DFT results

compound	space group	system	method	specific surface energy [J/m^2]
Mn-In compound MnIn3	P42/mnm, no. 136	(310) surface plane	r2SCAN meta-GGA	0.7
CaMg2N2 (calcium magnesium nitride)	P-3m1, no. 164	(10-11) surface plane	r2SCAN meta-GGA	1.0